First-principles data

[r²SCAN+rVV10] gamma-nickel orthosilicate, C_Si center, sublattice concentration 1/4: substitution energy = 7.02 eV
[HSE06 hybrid DFT] LaPdZn in Pnma: cell volume per atom = 21.9 Å3/atom
[r2SCAN meta-GGA] Ti3Sn in Pm-3m, No. 221, Bi_Sn center, sublattice concentration 1/8: mean density of states in a window of roughly ±0.4 eV centred on EF = 1.345 states/eV per atom
[DFT (PBEsol)] Ba2SiSSe3 in P21/m, No. 11: calculated maximum bandgap in the neighbourhood of the Fermi energy = 2.276 eV, calculated E_LUMO − E_HOMO = 2.276 eV
[PET-OMat-S (machine-learned potential)] Li2CeN2 in P-3m1, No. 164: cell volume per atom = 12.2 Å3/atom
[r2SCAN meta-GGA] HfFeCo4 in F-43m, neutral Fe-on-Hf antisite, 24-atom cell, from the pure elements: formation enthalpy = 1.54 eV
[r²SCAN+D4] AuCuIn4(1 0 1) surface in P4/mmm, No. 123, film 7.4 angstroms in thickness: WF = 4.05 eV
[HSE12s] MgPt9Al2 in P4/mmm, neutral Pt vacancy (site 1 of 4), 48-atom cell: mean density of states in a window of roughly ±0.4 eV centred on EF = 0.530 states/eV per atom
[PET-OMAD-S (machine-learned potential)] BaAlGe in P63/mmc, No. 194, V_Ge^0 center, 48-atom supercell, referenced to the pure elements: formation enthalpy = 2.34 eV
[r2SCAN meta-GGA] La6AsP2Se3 in C2/m, No. 12, P_Se^0 center (site 1 of 2), 36-site supercell: mean density of states in a window of roughly ±0.4 eV centred on EF = 0.364 states/eV per atom
[HSEsol] lanthanum tantalate (LaTaO4) in I41/a, No. 88, (1 0 1) face, film 9.7 angstroms in thickness: calculated direct gap Eg,dir = 5.448 eV
[HSE06 hybrid DFT] CaZn4Si3 in P4/mmm, neutral Si vacancy (8-fold site), 32-atom cell: mean density of states in a window of roughly ±0.4 eV centred on EF = 0.174 states/eV per atom
[SOGGA] Rh6CuAl5 in Cmmm, (010) surface, 18.8 Å film: calculated energy gap = 0.00 eV
[r2SCAN meta-GGA] V6AlSn in Pm-3, No. 200, Vac_Sn^0 center, 32-site supercell: average displacement of first-nearest-neighbor atoms away from the defect site = -0.094 Å, maximum atomic displacement in the host lattice = 0.095 Å
[PBEsol+DMFT] V3SbRh12 in Im-3m, No. 229: maximum long-time d-shell magnetic moment in the paramagnetic phase = 0.177 μB, largest instantaneous d-electron local moment = 1.857 μB, quasiparticle mass enhancement = 1.189
[HSE06+D3(BJ)] Hf2ZrNbS8 in P3m1, No. 156, N_S center (site 1 of 8), sublattice concentration 1/24: mean density of states in a window of roughly ±0.4 eV centred on EF = 0.223 states/eV per atom